1. In5BP3Sb3 (P3m1): DFT (PBEsol) 589 nm reflectivity 41.95 %, real refractive index (589 nm) 4.099, optical constant k at λ = 589 nm 1.498, real refractive index (193 nm) 0.867, optical constant k at λ = 193 nm 2.229